Na6CrH8 (Fm-3m); r2SCAN with spin–orbit coupling; spin magnetization 0.23 T
Cr₄InSe₈ (F4̄3m, #216); r2SCAN with spin–orbit coupling; spin magnetization 0.43 T
GdNaK₂Cl₆ (Fm3̄m, #225); r2SCAN with spin–orbit coupling; spin magnetization 0.28 T
AuMn₄S₈ (F4̄3m, #216); r2SCAN with spin–orbit coupling; spin magnetization 0.62 T
Cr₂AgTe₄ (Fd3̄m, #227); r2SCAN with spin–orbit coupling; spin magnetization 0.34 T
spinel Cr₂HgO₄; r2SCAN with spin–orbit coupling; spin magnetization 0.85 T
GaAgFe (P4/nmm, #129); r2SCAN with spin–orbit coupling; spin magnetization 0.65 T
Mn₅VTi₂B₂ (P4/mbm, #127); r2SCAN with spin–orbit coupling; spin magnetization 0.68 T